Within r2SCAN+rVV10, the reaction HfCp2Me2 → Hf(C5H5)2Me* + Me* (HfCp2Me2 = bis(cyclopentadienyl)dimethylhafnium) on Mo(110) (clean surface) (1.12 nm² cell) (remark: other bonds change too) is found to have a Hf–C separation at the saddle point for the bond that breaks of 2.72 Å and a TS imaginary frequency (lower bound) of 43 cm-1.